Simulation summary

Formula & Symmetry & Case & Theory & Remark & Result & observed \\
\hline
cubic PbSi$_{3}$C$_{4}$ (210) surface & P$\bar{4}$3m & - & DFT-r2SCAN & may be polar & surface energy per unit area 1.9 J m-2 & - \\
trigonal MgPb$_{2}$Cl$_{6}$ & P$\bar{3}$ & - & r2SCAN+rVV10 & - & crystal density 4.94 g/cm^3; energy above the lowest-energy combination of other phases 39 meV/atom; cohesive energy 3.45 eV atom⁻¹ & - \\
tetragonal CdLi$_{2}$GeS$_{4}$ & I$\bar{4}$ & - & DFT-HSE06 & - & calculated smallest direct band-gap energy E$_{g}$,dir 3.78 eV & CdLi2GeS4 (Pmn21): optical gap 3.1 eV (diffuse-reflectance spectroscopy) \\
NaBa4SiS4 & I-4 & - & r2SCANh & - & volume per atom 32 A^3/atom & - \\
MgAlVO4 & Imma & - & DFT-r2SCAN & - & ΔH$_{f}$ -3.0 eV atom⁻¹ & - \\
orthorhombic Ce$_{2}$SrO$_{4}$ & Pnma & - & DFT-r2SCAN & the magnetic order is undecided & largest local moment 0.92 μB; saturation magnetisation μ_0M_s 0.21 T; ferromagnetic stabilization energy relative to the lowest competing magnetic order 1 meV per magnetic atom & - \\
monoclinic InCsS$_{2}$ & C2/c & - & r2SCAN+rVV10 & - & calculated E$_{g}$ 2.8 eV & - \\
Cu3AuI4 & P-43m & (221) surface & r2SCAN+rVV10 & - & surface energy per unit area 0.2 J m-2 & - \\